Computed values

When an ultrathin sheet of hexagonal ordered GaSe0.5S0.5 (space group P63mc) (4 ML) is calculated with PBE+D3(BJ), the cleavage energy is 0.3 J/m2.